First-principles data

r2SCAN meta-GGA run on BaHCl [P6_3/mmc] finished: calculated E_g = 3.57 eV
DFT (PBE) run on MgO [Fm-3m], at 3 GPa finished: calculated direct gap E_g,dir = 5.016 eV; vs observed: MgO (rock salt, Fm-3m) at ambient pressure: band gap 7.7 eV
DFT (PBEsol) run on delta-TiCu, +3.6% [100] uniaxial strain (remark: without LO-TO splitting) finished: highest-frequency Γ mode without LO–TO splitting = 241 cm⁻¹
HSE06 hybrid DFT run on Zn2SnS3 [P-3m1] finished: calculated E_g = 0.00 eV
revPBE+D3(BJ) run on Lu4O3S3 [Cm] finished: electron effective mass = 1.18 m_e
SevenNet-0 (machine-learned potential) run on BiAlO3 (bismuth aluminum oxide) [Imma] finished: cell volume per atom = 11.0 Å^3/atom
DFT (PBEsol) run on Fe2CoNi2 [R-3m] finished: DOS within ~0.2 eV of E_F = 1.146 states/eV per atom, DOS spin polarization near E_F = -52.79 %, max. atomic spin moment m_s = 2.388 μB
GFN1-xTB (tight binding) run on SnSi2 (tin silicide) [C2/m], +2% [001] uniaxial strain finished: E(ε) − E(0) = 2.011 meV/atom, axial stress under uniaxial loading (tensile positive) = 1.172 GPa